Simulation summary

NiSi (space group Pnma), randomly distributed substitutional S on Si sites, 3.1 defects per 100 lattice sites, i.e. 6% of the Si sublattice by DFT-PBEsol -> minimum S–S nearest-neighbor distance 2.88 Å, closest S···Si contact 2.67 Å, closest S···Ni contact 2.18 Å, minimum Si–Si nearest-neighbor distance 2.61 Å, closest Si···Ni contact 2.24 Å, minimum Ni–Ni nearest-neighbor distance 2.60 Å